Calculated properties

Within PBEsol, Sn substituting for Si (SnSi) in orthorhombic barium metasilicate (substituted fraction x = 1/8) is found to have a calculated largest eigenvalue gap in the neighborhood of the Fermi level of 3.414 eV and a calculated HOMO-LUMO energy gap ΔEHL of 3.414 eV.
Within HSE06+D3(BJ), a neutral Ti interstitial in TiSn4S10 (P-3m1) (45-atom cell) is found to have a calculated largest eigenvalue gap in the neighborhood of the Fermi level of 0.744 eV and a calculated HOMO-LUMO energy gap ΔEHL of 0.000 eV.
Within optPBE-vdW, Cd substituting for Bi (CdBi) (site 2 of 2) in Bi2Ge2Te5 (R3m) (substituted fraction x = 1/8) is found to have a calculated largest eigenvalue gap in the neighborhood of the Fermi level of 0.489 eV and a calculated HOMO-LUMO energy gap ΔEHL of 0.000 eV.
A neutral Zn vacancy in MgCd2ZnO4 (P2/m) (32-atom cell) was studied in PBEsol, where its calculated largest eigenvalue gap in the neighborhood of the Fermi level equals 0.829 eV and its calculated HOMO-LUMO energy gap ΔEHL equals 0.000 eV.
Within LDA, Mg substituting for In (MgIn) (site 3 of 4) in AsGa4In4P7 (Cm) (25% Mg-doped) is found to have a calculated largest eigenvalue gap in the neighborhood of the Fermi level of 0.452 eV and a calculated HOMO-LUMO energy gap ΔEHL of 0.000 eV.
Ag2K2Te4Zr (C2) was studied in rev-vdW-DF2, where its calculated largest eigenvalue gap in the neighborhood of the Fermi level equals 1.303 eV and its calculated HOMO-LUMO energy gap ΔEHL equals 1.303 eV.
Al substituting for Ni (AlNi) in trirutile nickel tantalate (substituted fraction x = 1/4) was studied in PBEsol, where its calculated largest eigenvalue gap in the neighborhood of the Fermi level equals 0.653 eV and its calculated HOMO-LUMO energy gap ΔEHL equals 0.000 eV.
Se substituting for I (SeI) in Cs2I6ScTl (R-3) (substituted fraction x = 1/18) was studied in HSE06, where its calculated largest eigenvalue gap in the neighborhood of the Fermi level equals 1.641 eV, its calculated HOMO-LUMO energy gap ΔEHL equals 1.232 eV, its total magnetization of the cell equals 1 μB and its maximum local spin moment equals 0.387 μB.
Within r2SCAN, a neutral S monovacancy (VS) (site 1 of 2) in MgS (magnesium sulphide) (Pmmn) (simulation box of 72 atoms) is found to have a calculated largest eigenvalue gap in the neighborhood of the Fermi level of 2.674 eV and a calculated HOMO-LUMO energy gap ΔEHL of 2.674 eV.
A neutral Ag monovacancy (VAg) (site 2 of 2) in AgH2O5S (P-1) (simulation box of 36 atoms) was studied in SCAN+rVV10 (remark: doubtful: the cells may be in different spin or electronic states, so their differences needn't come from the stated change), where its calculated largest eigenvalue gap in the neighborhood of the Fermi level equals 3.906 eV.
Within HSE06+D3(BJ), Bi substituting for Cd in PbCdI4 (C2/m) (1 in 6) (remark: doubtful: a missing or small moment may come from starting with too little spin, or none) is found to have a calculated largest eigenvalue gap in the neighborhood of the Fermi level of 2.369 eV and a calculated HOMO-LUMO energy gap ΔEHL of 0.000 eV.
P substituting for N (2-fold site) in KN2O2SF5 (P21/m) (1 in 8) was studied in HSE06+D3, where its calculated largest eigenvalue gap in the neighborhood of the Fermi level equals 3.485 eV and its calculated HOMO-LUMO energy gap ΔEHL equals 3.485 eV.
Within HSE06, Cd3Pb4Se8Sn (Pm) is found to have a calculated largest eigenvalue gap in the neighborhood of the Fermi level of 0.785 eV and a calculated HOMO-LUMO energy gap ΔEHL of 0.785 eV.
Al5GaN4P2 (Cm) was studied in HSE06, where its calculated largest eigenvalue gap in the neighborhood of the Fermi level equals 1.173 eV and its calculated HOMO-LUMO energy gap ΔEHL equals 1.173 eV.
In substituting for Zn (In_Zn) (6-fold site) in O4VZn2 (Imma) (substituted fraction x = 1/8) was studied in HSE12s (remark: doubtful), where its calculated largest eigenvalue gap in the neighborhood of the Fermi level equals 1.053 eV.
Ir substituting for Hf (IrHf) in c-trihafnium tetranitride (substituted fraction x = 1/12) was studied in PBE0-1/3 (remark: doubtful), where its calculated largest eigenvalue gap in the neighborhood of the Fermi level equals 2.040 eV. Experimentally, undoped Hf3N4 (cubic Th3P4 type, I-43d) has a band gap of 1.8 eV (nearly direct; spectroscopy combined with theory, soft X-ray spectroscopy).
In4NO7Sr2 (P1) (near pair) was studied in vdW-DF-C09, where its calculated largest eigenvalue gap in the neighborhood of the Fermi level equals 0.660 eV and its calculated HOMO-LUMO energy gap ΔEHL equals 0.000 eV.
Hg substituting for Al (HgAl) in Al2BeN4Si (I-42m) (substituted fraction x = 1/16) was studied in DSH, where its calculated largest eigenvalue gap in the neighborhood of the Fermi level equals 3.195 eV, its total magnetization of the cell equals 1 μB and its maximum local spin moment equals 0.146 μB.
Within DSH, a neutral Te monovacancy (VTe) in CdHg2STe2 (C2) (simulation box of 24 atoms) is found to have a calculated largest eigenvalue gap in the neighborhood of the Fermi level of 2.204 eV and a calculated HOMO-LUMO energy gap ΔEHL of 2.204 eV.
Sb substituting for Te (site 2 of 2) in BaSrTe2 (R3m) (1 in 14) was studied in HSE06 (remark: doubtful: the cell isn't fully relaxed), where its calculated largest eigenvalue gap in the neighborhood of the Fermi level equals 1.417 eV, its calculated HOMO-LUMO energy gap ΔEHL equals 0.735 eV, its total magnetization of the cell equals 1 μB and its maximum local spin moment equals 0.408 μB.
AlGaN2 (P3m1) was studied in HSE06+D3(BJ), where its calculated largest eigenvalue gap in the neighborhood of the Fermi level equals 4.121 eV and its calculated HOMO-LUMO energy gap ΔEHL equals 4.121 eV.
Within HSE06+D3(BJ), Se substituting for Te (SeTe) in Mo2S3Te (P-3m1) (substituted fraction x = 1/6) is found to have a calculated largest eigenvalue gap in the neighborhood of the Fermi level of 0.783 eV and a calculated HOMO-LUMO energy gap ΔEHL of 0.783 eV.
The neutral Bi self-interstitial (Bi_i) in BiLaNa2Te4 (P2/m) (simulation box of 32 atoms) was studied in r2SCAN, where its calculated largest eigenvalue gap in the neighborhood of the Fermi level equals 0.273 eV and its calculated HOMO-LUMO energy gap ΔEHL equals 0.236 eV.
Bi substituting for La in a sheet of LaFI2 (1 in 9) was studied in LDA, where its calculated largest eigenvalue gap in the neighborhood of the Fermi level equals 2.672 eV and its calculated HOMO-LUMO energy gap ΔEHL equals 2.672 eV.